crystal & space group & theory & D$_{calc}$ [g/cm^3] & signed distance to the hull of all other phases (positive above) [meV atom⁻¹] & cohesive energy E$_c$ [eV/atom] & density of states at the Fermi energy [per eV per atom] \\
\hline
FeNi4SbTe2 & Pc & DFT-r2SCAN & 7.47 & 96 & 3.92 & 0.55 \\